Calculated properties

Within DFT-PBEsol, an aluminum atom occupying a palladium lattice site in CsCl-type InPd (substituted fraction x = 1/16) is found to have a density of states within about 0.4 eV of the Fermi energy of 0.333 states/eV per atom.
Within DFT-r2SCAN, CuIr in #12 is found to have a shortest interatomic distance of 2.530 angstrom.
Cs2Pb2STe2(0 1 0) surface in #12 (5.2 Å thick) was studied in r²SCAN+SOC (remark: doubtful: it includes the strain energy of another functional's geometry), where its γ_surf equals 0.13 J m⁻².
Within DFT-r2SCAN, a neutral hydrogen interstitial defect in Nb2TiZn6 in #191 (27-atom cell, μ_i = μ_i(pure element)) is found to have an E_form of 0.09 eV.
A sheet of PtV2S6 in C2/m (1 layer) was studied in r²SCAN+D3(BJ), where its average nearest-neighbor distance ⟨d_NN⟩ equals 2.343 angstrom, its z_max − z_min of the atomic positions equals 3.515 angstrom, its unit-cell edge length a equals 3.076 angstrom and its b-axis length equals 17.72 angstrom.
Within DFT-HSE06, a cadmium atom occupying a calcium lattice site in AgAu2Ca2In3Y in #8 (substituted fraction x = 1/6) is found to have a density of states within about 0.4 eV of the Fermi energy of 0.392 states/eV per atom.
The (11-20) surface of TaCrAlC in P-6m2 (7.4 Å film) was studied in DFT-r2SCAN (remark: doubtful), where its maximum site-projected spin moment equals 2.736 μ_B.
A sulfur atom occupying an iodine lattice site in a sheet of Ca2I6Mn (substituted fraction x = 1/24) was studied in DFT-r2SCAN, where its energy of substitution equals 1.37 eV.